DFT results

formula & symmetry & case & functional & remark & result & experimental value \\
\hline
FeCuPr$_2$O$_6$ & P2$_1$/c & - & r2SCAN+U & - & maximum phonon frequency ω$_{max}$ at the Gamma point (no NAC) 593 cm-1; strength of the most intense infrared absorption line normalised to the summed strength of all lines 17 %; maximum IR mode intensity 1778 km/mol per formula unit; summed intensity of all IR-active modes per unit volume 89.01 km/mol per Å³; position of the strongest IR band 327 cm-1 & - \\
Al$_4$FeMn$_3$(104) & P4/mmm & - & DFT (r2SCAN) & - & workfunction 4.6 eV & - \\
Hf$_5$Sc(21$\bar{3}$1) & P$\bar{6}$2m & - & DFT (r2SCAN) & - & γ$_{surf}$ 2.0 J/m2 & - \\
strontium pyroniobate (Sr$_2$Nb$_2$O$_7$) & C2/m & - & G0W0 with spin-orbit coupling & - & theoretical energy band gap 6.5 eV & Sr2Nb2O7 (layered perovskite, Cmc21): band gap = 3.9 eV \\
HfSe$_2$S & P$\bar{1}$ & - & hybrid DFT (HSE06) & - & theoretical energy band gap 1.1 eV & - \\
Ni$_4$Mg$_2$C & I4$_1$/amd & - & r2SCAN, with independent particles & - & extinction coefficient k of the film at 365 nm 2.19; film refractive index at 365 nm 2.15 & - \\
GaHf3N2 & P63/mmc & - & DFT (r2SCAN) & - & shear modulus of elasticity 130 GPa; Young's modulus 320 GPa & - \\
Ca$_2$MnO$_6$H$_6$ & P2$_1$/c & - & r2SCAN+U & - & volume per atom 9 Å3/atom & - \\
GaMg$_2$AgSe$_4$ & I$\bar{4}$2m & - & perturbation theory (r2SCAN) & - & high-frequency dielectric constant ε$_∞$ used in the AMSET calculation 5.5 & - \\
NiHoSb$_2$ & P4/nmm & - & DFT (r2SCAN) & - & calculated density 8.87 g/cm3; formation energy with respect to competing phases 66 meV atom⁻¹; DOS at E$_F$ 0.53 per eV per atom & - \\
α-cristobalite germanium dioxide & - & - & DFT (r2SCAN) & - & shear modulus of elasticity 26 GPa; Young's modulus 54 GPa & GeO2 (amorphous, vitreous): Young's modulus = 43.3 GPa (298 K); GeO2 (rutile, P42/mnm): shear modulus = 150.9 GPa (293 K, Hill average of single-crystal elastic constants, ultrasonic pulse) \\
RuPb$_2$CaO$_6$(010) & P2$_1$/c & - & DFT (r2SCAN) & - & γ$_{surf}$ 0.7 J/m2 & - \\
Mo2TeS3 & P3m1 & - & Boltzmann equation in r2SCAN+rVV10 & - & r2SCAN BTE coherent share of κ$_{lat}$ at room temperature 0.09 %; ratio of largest to smallest principal lattice thermal conductivity at room temperature from the phonon Boltzmann equation at the r²SCAN level 46.24; lowest directional κ$_L$ at room temperature (r2SCAN+vdW) 1.27 W/(m·K); average frequency-normalised phonon broadening at room temperature from r2SCAN including dispersion interactions 0.3 %; average lattice thermal conductivity at room temperature from the Boltzmann transport equation with r2SCAN 39.49 W/(m·K) & - \\
SnGaCa$_2$N & P2$_1$/m & - & hybrid DFT (HSE06) & - & calculated density 4.16 g/cm3; formation energy with respect to competing phases 45 meV atom⁻¹ & - \\
SiSeS & P2$_1$/c & - & r2SCAN+D4 & - & vdW-corrected r2SCAN phonon thermal conductivity κ$_{ph}$ in the direction of best heat conduction at room temperature 6.8 W/(m·K) & - \\
CdBa & Pm$\bar{3}$m & - & r2SCAN+rVV10 & - & ω$_p$ (E ∥ a) 4.70 eV; b-axis plasma energy ħω_p 4.70 eV; intraband plasma frequency for c-axis polarisation 4.70 eV; maximum plasma frequency over all directions 4.70 eV & - \\
Ca3Ga3N5 & P-1 & - & DFT (r2SCAN) & - & volume per atom 14 Å3/atom & - \\
GaSr$_2$ & C2/m & - & r2SCAN, from the Fermi surface & - & ⟨ħω_p⟩ 2.10 eV & - \\
CuNaK$_2$F$_6$ elpasolite & - & - & r2SCAN+U & - & calculated density 3.38 g/cm3; formation energy with respect to competing phases -45 meV atom⁻¹ & - \\
Zn$_3$Co$_4$V & P4/mmm & - & DFT (r2SCAN) & - & calculated density 8.55 g/cm3; formation energy with respect to competing phases 69 meV atom⁻¹; cohesive energy E$_c$ 3.54 eV/atom; DOS at E$_F$ 0.37 per eV per atom & - \\
Ni$_2$W$_3$N & P4$_1$32 & - & DFT (r2SCAN) & - & calculated density 15.62 g/cm3; formation energy with respect to competing phases 0 meV atom⁻¹; cohesive energy E$_c$ 6.52 eV/atom; DOS at E$_F$ 0.39 per eV per atom & - \\
SnMg$_7$ & P$\bar{6}$m2 & - & DFT (r2SCAN) & - & net magnetic moment μ 0.0 Bohr magnetons per atom & - \\
calcite-type cadmium carbonate & - & - & Boltzmann equation in r2SCAN & - & r2SCAN BTE coherent share of κ$_{lat}$ at room temperature 6.84 %; κ$_{ph}$ anisotropy (most conductive over least conductive direction) at room temperature in r2SCAN 1.09; κ$_{lat}$ along the lowest-conductivity axis (T = 300 K, r²SCAN) 4.10 W/(m·K); mean relative phonon linewidth at room temperature (r2SCAN) 2.5 %; average lattice thermal conductivity at room temperature from the Boltzmann transport equation with r2SCAN 4.36 W/(m·K) & - \\
Mg$_2$AsN$_3$ & Cmc2$_1$ & - & hybrid DFT (HSE06) & - & theoretical energy band gap 4.2 eV & - \\
spinel Sc$_2$MgTe$_4$ & - & - & r2SCAN+rVV10 & - & lattice contribution to the thermal conductivity at room temperature, maximized over direction (Boltzmann equation, r2SCAN functional) 3.84 W/(m·K) & - \\
SnHfO$_4$ & Cmmm & - & HSEsol & - & volume per atom 12 Å3/atom & - \\
Sn$_2$Zn$_2$SbP$_3$ & P222$_1$ & - & DFT (r2SCAN) & - & bulk modulus 65 GPa & - \\
BaLi$_2$GeTe$_4$(100) & I$\bar{4}$2m & - & DFT (r2SCAN) & - & γ$_{surf}$ 0.3 J/m2 & - \\
In$_3$AuSr(112) & I4mm & - & DFT (r2SCAN) & - & γ$_{surf}$ 0.6 J/m2 & - \\
Mg2Si2Sb3P & C2 & (310) surface & DFT (r2SCAN) & may be polar & γ$_{surf}$ 0.6 J/m2 & - \\
(101)-oriented Ba$_{3}$ThS$_{7}$ surface & Imm2, #44 & - & r2SCAN+rVV10 & may be polar & γ$_{surf}$ 0.7 J/m2 & - \\
K$_{4}$ZnW$_{3}$O$_{12}$ & P-1, #2 & gap: HSE06, wavelength: 633, height: 127 & MPB, on r2SCAN with the gap of HSE06 & - & smallest distance between the centers of two waveguides for 633 nm light 1700 nm & - \\